First-principles data

[LDA on rescaled PBEsol geometries] cubic Al(301) [Fm-3m], unreconstructed, vicinal to (100) (remark: not checked against measurements): surface energy = 1.2 J/m² [expt.: Al (fcc, Fm-3m): mean surface energy 1.1 J/m²]
[one-shot HSE06 on r2SCAN+rVV10 orbitals and geometries] polar o-phase (Pca21) ZrO2 (001) film with 6 layers of metal ions and vacuum on both sides, polar axis c, with 1 × (O replaced by N on the positive face and O replaced by F on the negative face) per 27 Å² cell (remark: not checked against measurements): surface energy (mean of both faces, relative to the crystal and free HF and NH3 and H2O at 0 K) = 2.0 J/m², energy relative to the bulk monoclinic (P21/c) phase and free HF and NH3 and H2O at 0 K = 624.3 meV per cation, bulk energy difference ΔE, parent phase minus monoclinic (P21/c) phase = 62.4 meV per cation
[r2SCAN+rVV10] a free-standing (010) film of 6 cation layers cut from polar orthorhombic (Pca21) HfO2, polar axis c, with 1 HF taken up on each face per 26 Å² cell (remark: not checked against measurements): surface energy (mean of both faces, relative to the crystal and free HF at 0 K) = 0.7 J/m², energy with respect to the bulk monoclinic (P21/c) phase and isolated HF at 0 K = 249.8 meV per cation, bulk energy difference ΔE, parent phase minus monoclinic (P21/c) phase = 44.8 meV per cation, mean HF uptake energy per molecule, relative to the adsorbate-free film (negative if downhill) = -2.598 eV
[HSE06 on r2SCAN+rVV10 geometries] polar o-phase (Pca21) Hf0.5Zr0.5O2 (010) film with 6 layers of metal ions and vacuum on both sides, polar axis c, Hf and Zr in alternate planes, with 1 HCl taken up on each face per 27 Å² cell (remark: not checked against measurements): surface energy (mean of both faces, relative to the crystal and free HCl at 0 K) = 0.7 J/m², energy with respect to the bulk monoclinic (P21/c) phase and isolated HCl at 0 K = 257.4 meV per cation, bulk energy difference ΔE, parent phase minus monoclinic (P21/c) phase = 66.5 meV per cation, mean HCl uptake energy per molecule, relative to the adsorbate-free film (negative if downhill) = -1.886 eV
[HSE06 on r2SCAN+rVV10 geometries] free-standing (112)-oriented anatase TiO2 film (I41/amd, 6 cation layers thick), with 1 NH3 taken up on each face per 29 Å² cell (remark: not checked against measurements): surface energy (mean of both faces, relative to the crystal and free NH3 at 0 K) = 0.2 J/m², mean NH3 uptake energy per molecule, relative to the adsorbate-free film (negative if downhill) = -1.133 eV